## regular C-C bond with added H and OH near the interface of SiO2 on the polar faces of 4H-SiC (model 4), depth 1.1 Å in the 4H-SiC, SiO2 on Si-face (0001), interface 1
r2SCAN meta-GGA results
remark: one site in one model; a lower structure may be missing; the passivant doesn't stay bonded at the defect; the defect moves or rebonds away from this site; its depth differs with its charge; not checked against measurements
binding energy (positive if bound) relative to a free H atom and a free OH radical (charge -1 before and after): 5.37 eV

## CHCHCCHCCHCH(ads) → CHCHCCHC(ads) + C2H2(ads) on η2-phase CuAl(001), Al/Cu-terminated, Miller indices referred to axes b < c < a
rev-vdW-DF2 results
d_TS(C–C) of the breaking bond: 2.32 Å
magnitude of the imaginary frequency at the transition state in the rigid-slab approximation: 238 cm^-1
transition-state net Bader charge of the adsorbate: -3.82 e
ΔE_ZPE‡ for the forward reaction: -0.10 eV